DFT results

LiRuCuSi in F-43m was studied in DFT-PBEsol, where its net spin moment equals 0.0 μB per atom.